Within SOGGA, BAl₃P₃Sb (#38) (remark: doubtful) is found to have a static dielectric constant of 12.0.
Within DFT-PBEsol, K₂Ca₂IBr₅ (#1) is found to have a mean electronic relative permittivity of 2.917 and a long-wavelength refractive index (mean over directions) of 1.708.
Within DFT (LDA), CsOsF₆ (#166) ([11̄00]–[112̄0] shear strain: +3.6%) is found to have a largest spin moment on one atom of 2.018 μB, an energy relative to the unstrained cell of 1.012 meV/atom and a shear stress of 0.540 GPa.
Zn₂OSe (#156) (at p = 1 GPa) was studied in MACE-MPA-0 (machine-learned potential), where its lowest optical phonon at the zone centre (negative if imaginary) equals 51.13 cm⁻¹.
Al₂PSb (#160) (at p = 1 GPa) was studied in B1WC, where its calculated band gap equals 1.09 eV.
Rb₃KPo₂ (#115) was studied in r2SCAN+D3(BJ)-ATM, where its volume equals 52.7 Å³ per atom.
Within DFT-PBEsol, InAl₂N₃ (#164) (at p = 3 GPa) is found to have a volume of 9.6 Å³ per atom.
Ta₂IrCo₅ (#38) was studied in DFT-r2SCAN, where its electron-phonon coupling constant λ equals 0.208 and its electrons' mean free path at 300 K equals 9.797 nm.
Within DFT-r2SCAN, LaIr₂Al₂B (#123) is found to have a resistivity times mean free path, ρλ (along c) of 21.22 10⁻¹⁶ Ω m².
ZnIn3PTe4 (P1) was studied in DFT-HSE06, where its density equals 5.446 g/cm³, its mean distance to the nearest neighbour equals 2.594 Å, its lattice constant a equals 6.161 Å, its lattice constant b equals 7.509 Å, its lattice constant c equals 7.532 Å and its mean distance from the P site to its 4 nearest neighbours equals 2.512 Å.
Within SevenNet-l3i5 (machine-learned potential), Sr₃Ti₂SnO₉ (#164) is found to have an elastic constant C44 of 95.16 GPa, a Poisson's ratio (Hill average) of 0.255, a longitudinal speed of sound in a polycrystal of 7.230 km/s, a transverse speed of sound in a polycrystal of 4.147 km/s and an elastic Debye temperature of 586.3 K.
Within AM05, LiScAlBiO6 (R3) (+3% uniaxial strain along [1-100], other dimensions held) is found to have an energy relative to the unstrained cell of 6.732 meV/atom and a uniaxial stress, positive in tension of 6.217 GPa.
YAlSbAsO₈ (#119) was studied in DFT-r2SCAN, where its mean electron effective mass equals 0.40 electron masses.
Sc₂SbSe (#123) (constrained to the Sc₂AsSe lattice) was studied in DFT-PBEsol, where its density of states within about 0.2 eV of the Fermi level equals 0.384 states/eV per atom and its mean Fermi velocity equals 6.242 10⁵ m/s.
Experimentally, unstrained CdSiAs2 (chalcopyrite, I-42d) has a band gap of 1.6 eV (298 K). chalcopyrite CdSiAs₂ (+1% isotropic strain within the (100) plane) was studied in DFT-r2SCAN, where its calculated smallest direct gap equals 1.030 eV.
Within r2SCAN+rVV10, BaPdPt₂O₆ (#65) (constrained to the SrPdPt₂O₆ lattice) is found to have a calculated band gap of 0.00 eV.
Within PET-OMat-S (machine-learned potential), Hf₂Ti₄C₃N (#5) is found to have a volume of 13.1 Å³ per atom.
Within DFT-r2SCAN, AgSb₂ (#164) (remark: doubtful) is found to have a mean Fermi velocity of 9.165 10⁵ m/s.
As measured, InGaP2 (R3m) has a band gap of 1.8 eV (spontaneously ordered sample, approximate value). CuPt-type InGaP₂ was studied in WC, where its calculated band gap equals 0.63 eV.
Within HISS, PdAgZn₂ (#225) is found to have an elastic constant C44 of 71.87 GPa and a Poisson's ratio (Hill average) of 0.375.
Within DFT-r2SCAN, PbSn₄SeTe₄ (#107) (+1% isotropic strain within the (100) plane) is found to have an energy relative to the unstrained cell of 1.125 meV/atom and a mean in-plane stress, positive in tension of 0.558 GPa.
hexagonal RhB was studied in DFT (LDA) (remark: without LO-TO splitting), where its highest zone-center phonon frequency equals 591 cm⁻¹.
Within DFT-PBEsol, Al3GaSnAs2Se (Cm) is found to have a formation energy of -0.29 eV per atom.
Within DFT-r2SCAN, Al3B2As5 (R3m) (on the lattice of Ga3B2As5) (remark: without LO-TO splitting) is found to have a highest zone-center phonon frequency of 671 cm⁻¹.
Within DFT-r2SCAN, La₄O (#221) is found to have a density of states within about 0.2 eV of the Fermi level of 1.151 states/eV per atom.
SrPdAuAg (I-4m2) was studied in DFT-r2SCAN, where its volume equals 20.6 Å³ per atom.
Within PET-OMat-S (machine-learned potential), CaScLi₂Ga₂ (#164) (biaxially strained by +4.5% in the (0001) plane, cell otherwise fixed) is found to have a lowest optical phonon at the zone centre (negative if imaginary) of 65.47 cm⁻¹.
Within r2SCAN+rVV10, Al₃Ge (#225) is found to have a calculated band gap of 0.00 eV.
Within DFT-PBEsol, W₃N (#182) is found to have a formation energy of -0.14 eV per atom.
Within EAM (force field), MoAu₂Cu (#123) is found to have an elastic constant C44 of 53.53 GPa, a Poisson's ratio (Hill average) of 0.392, a longitudinal speed of sound in a polycrystal of 3.630 km/s, a transverse speed of sound in a polycrystal of 1.531 km/s and an elastic Debye temperature of 204.6 K.
AgYSSe (R3m) was studied in TASK, where its hole mass (harmonic mean over directions) equals 0.394 m_e.
L12 TaRh3 (Pm-3m) was studied in rVV10, where its lowest optical phonon at the zone centre (negative if imaginary) equals 124.1 cm⁻¹.